DFT results

| Compound | Case | Theory | Remark | Thermochemical onset at 0 K [eV] |
|---|---|---|---|---|
| gas-phase dissociative ionization e⁻ + AcOtBu → tBu + OAc⁺ (rearranged) + 2 e⁻ | parent molecule: tert-butyl acetate | ωB97M-V//ωB97X-D3(BJ) | - | 11.40 |
| the gas-phase dissociative electron attachment e⁻ + Ru(allyl)2(cod) → Ru(allyl)2⁻ + cod | cod: 1,5-cyclooctadiene | r2SCAN-D4//ωB97X-D3(BJ) | not checked against measurements | 1.27 |
| gas-phase DEA reaction MoOClI + e⁻ → MoClI + O⁻ | - | PBE0-D3(BJ)//ωB97X-D3(BJ) | not checked against measurements | 5.03 |
| gas-phase dissociative ionization e⁻ + SbH2(OiPr) → SbH2 + OiPr⁺ (rearranged) + 2 e⁻ | - | B2GP-PLYP-D3(BJ)//ωB97X-D3(BJ) | not checked against measurements | 8.41 |
| the gas-phase dissociative electron attachment e⁻ + SiMe2(nPr) → SiMe2 + nPr⁻ | - | CCSD(T)//ωB97X-D3(BJ) | not checked against measurements | 2.53 |
| gas-phase DEA reaction CHClI2 + e⁻ → CHI2 + Cl⁻ | - | r2SCAN-D4//ωB97X-D3(BJ) | not checked against measurements | -0.63 |
| gas-phase dissociative electron attachment e⁻ + SiMe3(NiPr2) → SiMe3⁻ + NiPr2 | - | PBE0-D3(BJ)//ωB97X-D3(BJ) | not checked against measurements | 2.99 |
| gas-phase DI channel e⁻ + SiH3(OAc) → 2e⁻ + SiH2(OAc)⁺ + H | - | PBE0-D3(BJ)//ωB97X-D3(BJ) | not checked against measurements | 9.82 |
| gas-phase dissociative ionization e⁻ + Ga(allyl)Me2 → GaMe2⁺ + allyl + 2 e⁻ | - | ωB97M-V//ωB97X-D3(BJ) | not checked against measurements | 8.44 |
| gas-phase dissociative ionization e⁻ + RuCpH → RuH⁺ + Cp + 2 e⁻ | - | ωB97M-V//ωB97X-D3(BJ) | not checked against measurements; a ground state's spin is unsure | 11.98 |
| the gas-phase ion-pair formation e⁻ + WO2(OMe) → WO(OMe)⁺ + O⁻ + e⁻ | - | r2SCAN-D4//ωB97X-D3(BJ) | not checked against measurements; a ground state's spin is unsure | 13.58 |
| gas-phase ion-pair dissociation e⁻ + TaCl4(O2CH) → TaCl3(O2CH)⁺ + Cl⁻ + e⁻ | - | B2GP-PLYP-D3(BJ)//ωB97X-D3(BJ) | not checked against measurements | 7.36 |
| EI fragmentation FeCl + e⁻ → Cl⁺ + Fe + 2e⁻ in the gas phase | - | PBE0-D3(BJ)//ωB97X-D3(BJ) | not checked against measurements; a ground state's spin is unsure | 16.66 |
| MoClBr + Cl⁺ + 2e⁻ channel in the electron ionization of gas-phase MoCl2Br | - | ωB97M-V//ωB97X-D3(BJ) | not checked against measurements | 16.89 |
| gas-phase dissociative ionization e⁻ + Al(CH2tBu)Cl2 → Al(CH2tBu)Cl + Cl⁺ + 2 e⁻ | - | PBE0-D3(BJ)//ωB97X-D3(BJ) | not checked against measurements | 17.92 |
| electron-attachment-induced fragmentation of vapor-phase SiI2 into SiI⁻ and neutral I | - | PBE0-D3(BJ)//ωB97X-D3(BJ) | not checked against measurements | 1.31 |